DFT results

PaIO6 (R-3, rhombohedral); DFT-r2SCAN; volume 15.2 Å³ per atom
Ca3Ag3SbAs2 (P-62m); DFT-r2SCAN; volume 22.4 Å³ per atom
Ir7Cu (Fm-3m, cubic); DFT-r2SCAN; volume 14.0 Å³ per atom
Cs2SrBr3Cl (Immm, orthorhombic); r²SCAN+rVV10; volume 42.2 Å³ per atom
Sc2MnSi3 (P6_3/mmc, hexagonal); DFT-r2SCAN; volume 15.1 Å³ per atom
ZrMnGe2 (Pbam, orthorhombic); DFT-r2SCAN; volume 16.5 Å³ per atom
Cs3AgF7 (P4/mbm, tetragonal); DFT-r2SCAN; volume 20.6 Å³ per atom
BaPu(BO3)2 (R-3, rhombohedral); DFT-r2SCAN; volume 14.3 Å³ per atom
SrLaAuS3 (P2_1/m, monoclinic); r²SCAN+rVV10; volume 24.9 Å³ per atom
Na2CuU2S6 (C2/c, monoclinic); DFT-r2SCAN; volume 24.7 Å³ per atom
LaNi4Al6 (P-6m2, hexagonal); DFT-r2SCAN; volume 15.0 Å³ per atom
Y2SiSe (I4_1/amd, tetragonal); DFT-r2SCAN; volume 24.7 Å³ per atom
K3Dy3PaS8 (R-3m, rhombohedral); r²SCAN+rVV10; volume 27.3 Å³ per atom
La3In3Al2 (Cmcm); DFT-r2SCAN; volume 27.8 Å³ per atom
ScRhIn5 (P4/mmm); DFT-r2SCAN; volume 21.8 Å³ per atom
RuRhPdPt (P4mm, tetragonal); DFT-r2SCAN; volume 14.3 Å³ per atom